Simulation summary

At the LDA on r2SCAN+rVV10 geometries level, a vacancy of oxygen at the 180-degree domain wall on (100) in polar orthorhombic (Pca21) Hf0.5Zr0.5O2 (with the tetragonal pattern reversed and the polar layers in register, cations ordered in planes that alternate along c, charge +2, defect at (0.25, 0.25, 0.25) of the non-polar parent's cell, 4-fold O site, one defect per 51 Å² of wall) (remark: not checked against measurements; the wall slides freely from some places; uncorrected for its images' field, which can attract the wall) shows a binding energy to the wall (positive if they attract) of 0.234 eV.